crystal	symmetry	case	functional	T_c from the isotropic Eliashberg equations using r2SCAN with any SOC correction applied [K]
Cu7Ag	P4/mmm	spin-orbit: if heavy	isotropic Eliashberg theory in r²SCAN	0.0